[transition-state theory on HSE06-D3(BJ)//r2SCAN+rVV10] Ge(001)-(2×1)-H surface, reaction SiH2Cl2(g) + H* → SiH2Cl* + HCl(g) (exchange with a surface group; the two bonds swap partners) at a surface Ge atom, slab model with a 2.56 nm² lateral cell (remark: not checked against measurements): lg(r/s⁻¹) per free surface site, gas → TS, 1 Torr, 300 °C = -9.0, lg(r/s⁻¹) per free surface site, gas → TS, 1 Torr, 400 °C = -7.3, lg(r/s⁻¹) per free surface site, gas → TS, 1 Torr, 500 °C = -6.0, common logarithm of the rate constant in s⁻¹ for the adsorbed reactant to cross the barrier at 300 °C = -1.5, common logarithm of the rate constant in s⁻¹ for the adsorbed reactant to cross the barrier at 400 °C = 0.7, common logarithm of the rate constant in s⁻¹ for the adsorbed reactant to cross the barrier at 500 °C = 2.3
[transition-state theory on RPBE//r2SCAN+rVV10] hydroxylated α-cristobalite SiO2(101) surface with a single-silanol density of 4.9 OH/nm², etch step (*O)3SiF + FNO(g) → (*O)2SiF2 + *ONO (FNO breaking the Si-O back bond), periodic surface cell, 1.63 nm² in area (remark: r2SCAN+rVV10 missed its lab check on barriers; a lower path may exist): log10 of the pseudo-first-order rate constant in s⁻¹ per free site, from the gas at 1 Torr and 25 °C = -18.2, log10 of the pseudo-first-order rate constant in s⁻¹ per free site, from the gas at 1 Torr and 250 °C = -10.1, log10 of the pseudo-first-order rate constant in s⁻¹ per free site, from the gas at 1 Torr and 600 °C = -5.6, lg(k/s⁻¹) at 25 °C, reactant already adsorbed = -8.8
[transition-state theory on r2SCAN+rVV10] otherwise H-passivated Si(110) surface, reaction Si2H6(g) → Si2H5* + H* (dissociative adsorption) at two top atoms that surface each other across a trough (bare Si and bare Si), slab model with a 1.25 nm² lateral cell (remark: this method missed its lab check on barriers; a barrierless path may exist): lg(r/s⁻¹) per free surface site, gas → TS, 1 Torr, 400 °C = 3.3, lg(r/s⁻¹) per free surface site, gas → TS, 1 Torr, 600 °C = 3.2, lg(r/s⁻¹) per free surface site, gas → TS, 1 Torr, 800 °C = 3.2, lg(r/s⁻¹) per free surface site, gas → TS, 1 Torr, 1000 °C = 3.3, common logarithm of the rate constant in s⁻¹ for the adsorbed reactant to cross the barrier at 400 °C = 11.0, common logarithm of the rate constant in s⁻¹ for the adsorbed reactant to cross the barrier at 600 °C = 11.1
[transition-state theory on HSE06-D3(BJ)//r2SCAN+rVV10] H-terminated Si(001)-(2×1) apart from the reaction site, with one Ge atom in the nearest equivalent top-layer site not bonded to the reaction site, reaction SiH2Cl2(g) → SiH2Cl* + Cl* (dissociative adsorption) at the two atoms of one dimer (bare Si and bare Si), slab model with a 2.36 nm² lateral cell (remark: r2SCAN+rVV10 missed its lab check on barriers): lg(r/s⁻¹) per free surface site, gas → TS, 1 Torr, 400 °C = 4.5, lg(r/s⁻¹) per free surface site, gas → TS, 1 Torr, 600 °C = 3.8, lg(r/s⁻¹) per free surface site, gas → TS, 1 Torr, 800 °C = 3.4, lg(r/s⁻¹) per free surface site, gas → TS, 1 Torr, 1000 °C = 3.2
[transition-state theory on rev-vdW-DF2//r2SCAN+rVV10] 4H-SiC(0001) covered with H, reaction SiHCl(g) + H* → SiH2Cl* (insertion in a surface bond) at a surface Si atom, slab model with a 0.98 nm² lateral cell (remark: not checked against measurements): lg(r/s⁻¹) per free surface site, gas → TS, 1 Torr, 1100 °C = 2.1, lg(r/s⁻¹) per free surface site, gas → TS, 1 Torr, 1350 °C = 2.1, lg(r/s⁻¹) per free surface site, gas → TS, 1 Torr, 1600 °C = 2.1, common logarithm of the rate constant in s⁻¹ for the adsorbed reactant to cross the barrier at 1100 °C = 11.0
[transition-state theory on ωB97M-V//r2SCAN+rVV10 with a CCSD(T) cluster correction] (0001) surface of β-Si3N4 covered by 6.0 NH2 and 6.0 NH per nm², reaction N-H* + SiMe3Cl → N-SiMe3* + HCl (first ligand exchange), slab model with a 1.50 nm² lateral cell (remark: r2SCAN+rVV10 missed its lab check on barriers): lg(r/s⁻¹) per free surface site, gas → TS, 1 Torr, 100 °C = -8.4, lg(r/s⁻¹) per free surface site, gas → TS, 1 Torr, 200 °C = -6.7, lg(r/s⁻¹) per free surface site, gas → TS, 1 Torr, 300 °C = -5.7, lg(r/s⁻¹) per free surface site, gas → TS, 1 Torr, 400 °C = -4.9, common logarithm of the rate constant in s⁻¹ for the adsorbed reactant to cross the barrier at 100 °C = -2.2, common logarithm of the rate constant in s⁻¹ for the adsorbed reactant to cross the barrier at 200 °C = 0.6
[transition-state theory on rev-vdW-DF2//r2SCAN+rVV10] uncovered Mo(110) surface, etch step CF4(g) → CF3 (on 3 Mo) + F (on 3 Mo) (CF4 breaking its C-F bond), periodic surface cell, 1.12 nm² in area (remark: not checked against measurements): log10 of the pseudo-first-order rate constant in s⁻¹ per free site, from the gas at 1 Torr and 25 °C = -12.2, log10 of the pseudo-first-order rate constant in s⁻¹ per free site, from the gas at 1 Torr and 250 °C = -5.4, log10 of the pseudo-first-order rate constant in s⁻¹ per free site, from the gas at 1 Torr and 600 °C = -1.5, lg(k/s⁻¹) at 25 °C, reactant already adsorbed = -3.9
[transition-state theory on RPBE//r2SCAN+rVV10] AlN(10-10) facet whose top Al atoms each carry one NH2 and whose top N atoms each carry one H, etch step *Al + *NH2 + HF(g) → *Al-F + NH3(g) (HF turning NH2 into NH3), simulation box with 0.93 nm² in-plane area (remark: not checked against measurements; a higher saddle may lie on the way; the saddle covers only a later part of the step): common logarithm of the rate in s⁻¹ per empty site for crossing the barrier from the gas at 1 Torr and 250 °C = 1.5, common logarithm of the rate in s⁻¹ per empty site for crossing the barrier from the gas at 1 Torr and 600 °C = 1.7, log10 of the barrier-crossing rate constant in s⁻¹ from the path's initial state at 25 °C = 1.5, log10 of the barrier-crossing rate constant in s⁻¹ from the path's initial state at 250 °C = 6.3, log10 of the barrier-crossing rate constant in s⁻¹ from the path's initial state at 600 °C = 8.9